Task: estimate the r2SCAN meta-GGA result for CuAg3P4Se4 (space group Pm, monoclinic).
Answer: average distance from Cu to its 4 nearest neighbors 2.380 Å and average distance from Ag to its 4 nearest neighbors 2.607 Å

Task: estimate the r2SCAN meta-GGA result for β-Cu2V2O7 (remark: not the ground state).
Answer: average distance from Cu to its 4 nearest neighbors 1.930 Å

Task: estimate the HSE06 hybrid DFT result for CuAg3Sb4S8 (space group Pm, monoclinic).
Answer: average distance from Cu to its 4 nearest neighbors 2.354 Å and average distance from Ag to its 4 nearest neighbors 2.579 Å

Q: What does DFT (PBEsol) give for Li2CuSbS4 (space group Pc, monoclinic)?
A: The average distance from Cu to its 4 nearest neighbors is 2.267 Å and the average distance from Li to its 4 nearest neighbors is 2.430 Å.